Calculations on Li7NaO4 (Imm2) with DFT-HSE06 yield a mean interatomic distance between sodium and its 3 nearest neighbouring atoms of 2.165 Å.